Computed values

[DFT-r2SCAN] CsLiMgS₂ [C2/m, No. 12], neutral Mg vacancy defect, supercell size: 30 atoms: total spin moment m_s of the cell = 2 Bohr magnetons, largest on-site spin moment = 0.395 Bohr magnetons
[DFT-PBEsol] Ba2WO5 [Pnma], Sb substituting for W, 1 in 4: total spin moment m_s of the cell = 1 Bohr magnetons, largest on-site spin moment = 0.159 Bohr magnetons
[WC] fluorite PuO₂, P atom occupying an O lattice site, 12.5% P doping: total spin moment m_s of the cell = 15 Bohr magnetons, largest on-site spin moment = 3.839 Bohr magnetons
[PBEsol+U] 3R-ScCuO₂, Pt atom occupying a Sc lattice site, 1-in-7 replacement: total spin moment m_s of the cell = 1 Bohr magnetons, largest on-site spin moment = 0.509 Bohr magnetons